We ran HSE06 on r2SCAN geometries on In2O3 (Ia-3) doped on In sites at an atomic ratio Si/(Si + In) = 6.25% (1.9×10²¹ cm⁻³) (ordered array of neutral impurities, 6 nearest-neighbor O, pure host's r2SCAN lattice, local symmetry -3, spin-orbit coupling neglected) (remark: this method missed its lab check; another form is close in energy, and other methods may prefer it) and found that its rise of the absorption edge (undoped host with as many electrons in rigid bands) is 1.735 eV, its optical effective mass (undoped host with as many electrons in rigid bands) is 0.440 m_e and its unscreened plasma energy (undoped host with as many electrons in rigid bands) is 2.45 eV.
When the F-43m GaAs host with selenium incorporated at 3.12% of the arsenic lattice positions (6.9×10²⁰ cm⁻³) (periodic neutral impurities, r2SCAN lattice of the undoped host, spin-orbit coupling neglected) is calculated with TASK on r2SCAN geometries (remark: the same calculation in HSE06 missed its lab check; the sampled k-points may miss some valleys), the rise of the absorption edge (undoped host with as many electrons in jellium) is 0.710 eV, the optical effective mass (undoped host with as many electrons in jellium) is 0.208 m_e and the unscreened plasma energy (undoped host with as many electrons in jellium) is 2.13 eV.
We ran LAK on r2SCAN geometries on F-43m GaAs with [Mg_Ga] = 1.4×10²¹ cm⁻³ (6.25% of Ga sites) (periodic neutral impurities, r2SCAN lattice of the undoped host, spin-orbit coupling neglected) (remark: the same calculation in HSE06 missed its lab check) and found that its rise of the absorption edge (undoped host with as many holes in rigid bands) is 0.627 eV, its optical effective mass (undoped host with as many holes in rigid bands) is 0.453 m_e and its unscreened plasma energy (undoped host with as many holes in rigid bands) is 2.05 eV.
When SnO2 (P42/mnm) with Ta on 2.08% of the Sn sites (5.7×10²⁰ cm⁻³) (periodic array of neutral dopants, at the undoped r2SCAN lattice, no spin-orbit coupling) is calculated with LAK on r2SCAN geometries (remark: the same calculation in HSE06 missed its lab check), the rise of the absorption edge (undoped host with as many electrons in rigid bands) is 0.990 eV, the optical effective mass (undoped host with as many electrons in rigid bands) is 0.350 m_e and the unscreened plasma energy (undoped host with as many electrons in rigid bands) is 1.50 eV.